According to r2SCAN + SOC, Li4Pt3Si [R32] (remark: The undoped crystal's own electrons and holes change the coefficient by 10 μV/K or more up to 10²¹ per cm³ at 300 K, up to 10²¹ at 600 K and up to 10²¹ at 900 K, and the second set's often at heavier doping and lower temperature too. Those values hang on the overlap, and on giving electrons and holes the same relaxation time. HSE06 gives these bands no gap) has a undoped conductivity over relaxation time (a, 300 K) of 170 ×10¹⁸ per Ω m s, a undoped conductivity over relaxation time (a, 600 K) of 170 ×10¹⁸ per Ω m s, a undoped conductivity over relaxation time (a, 900 K) of 180 ×10¹⁸ per Ω m s, a undoped conductivity over relaxation time (c, 300 K) of 160 ×10¹⁸ per Ω m s, a undoped conductivity over relaxation time (c, 600 K) of 150 ×10¹⁸ per Ω m s and a undoped conductivity over relaxation time (c, 900 K) of 150 ×10¹⁸ per Ω m s.